First-principles data

- Rh5Zn2Sn (space group I4/mmm): r²SCAN colour CIELAB (L*) 84, colour CIELAB (a*) 0.00, colour CIELAB (b*) 1, colour CIELAB (C*) 1
- TiBi (space group P4/nmm): r²SCAN+rVV10 colour CIELAB (L*) 74, colour CIELAB (a*) 3, colour CIELAB (b*) 2, colour CIELAB (C*) 4
- ZrAl₅ (space group Cmmm): r²SCAN colour CIELAB (L*) 83, colour CIELAB (a*) 0.00, colour CIELAB (b*) -2, colour CIELAB (C*) 2
- TiCr₂B₄ (space group Immm): r²SCAN colour CIELAB (L*) 76, colour CIELAB (a*) 4, colour CIELAB (b*) 5, colour CIELAB (C*) 6
- LaHfN₂ (space group R3̄m): r²SCAN colour CIELAB (L*) 48, colour CIELAB (a*) 24, colour CIELAB (b*) 3, colour CIELAB (C*) 24
- Sc₆Zn₂Al (space group Immm): r²SCAN colour CIELAB (L*) 79, colour CIELAB (a*) -1, colour CIELAB (b*) 4, colour CIELAB (C*) 4
- BiTeSe₄ (space group P2/m): r²SCAN+rVV10 colour CIELAB (L*) 76, colour CIELAB (a*) -3, colour CIELAB (b*) 0.00, colour CIELAB (C*) 3
- Hf6Sn2B (space group P-62m): r²SCAN colour CIELAB (L*) 79, colour CIELAB (a*) -3, colour CIELAB (b*) 11, colour CIELAB (C*) 12